First-principles data

crystal	space group	case	observed	functional	remark	result
rhombohedral Mo6Cr7	R-3m	-	-	PBEsol	-	compression modulus 276 GPa
tetragonal Zn2GeO4 (zinc germanate)	I-42d	-	Zn2GeO4 (R-3): density 4.823 g/cm³	HSE06	-	calculated density 5.181 g cm⁻³; ⟨dNN⟩ 1.818 Å; unit cell dimension a 7.155 Å; c 6.695 Å; mean nearest-neighbour (NN) distance of germanium for a coordination number of 4 1.756 Å
tetragonal Rb2NaScBr6	I4/m	Br(i)^× center, 30 atoms per supercell	-	DD-RSH-CAM	-	calculated energy gap between occupied and unoccupied states 3.205 eV; total spin magnetic moment of the cell 1 Bohr magnetons; maximum site-projected spin moment 0.426 Bohr magnetons
tetragonal LaNiGa3	I-4m2	(100) slab, film 4.2 angstroms in thickness	-	HISS+SOC	doubtful: it includes the strain energy of another functional's geometry	surface energy 1.19 J/m^2
cubic TbB12 (terbium dodecaboride)	Fm-3m	-	-	r²SCAN-L	-	mean density of states in a window of roughly ±0.4 eV centred on EF 0.289 states/eV per atom; maximum site-projected spin moment 5.654 Bohr magnetons
tetragonal HfPd5Zn	P4/mmm	v(Pd)^× center (12-fold site), 28 atoms per supercell	-	HSE06	-	mean density of states in a window of roughly ±0.4 eV centred on EF 0.282 states/eV per atom
rhombohedral Mo2Se3Te	R3m	Mo(Te)^× center, 24-atom cell, chemical potentials of the pure elements	-	rev-vdW-DF2	-	defect formation enthalpy ΔHf 3.98 eV
monoclinic ZrS3 (zirconium trisulfide)	P2_1/m	2D slab, 1L nanosheet	bulk ZrS3 (ZrSe3 type, P21/m): smallest direct gap 2.57 eV (single crystal, E perpendicular to b, optical absorption)	HSE06+D3	-	calculated direct gap Eg,dir 2.042 eV
monoclinic HfTi5N4O6	Cm	vanadium at the titanium position (site 2 of 5), 1 of 15 replaced	-	r²SCAN+rVV10	-	energy of substitution 2.19 eV
tetragonal Ag4TeO5	I4/m	(001) slab, film 5.9 angstroms in thickness	-	r2SCAN	-	surface energy 0.76 J/m^2
orthorhombic Ge3Si3C2	Pmm2	v(Si)^× center (site 2 of 3), 32-atom cell, chemical potentials of the pure elements	-	rSCAN	doubtful: it includes the strain energy of another functional's geometry	defect formation enthalpy ΔHf 0.58 eV
NbMo2Se6	-	Nb(Mo)^× center (site 2 of 2) in a sheet, 27 atoms per supercell	-	r²SCAN+D3(BJ)	-	work function φ 5.61 eV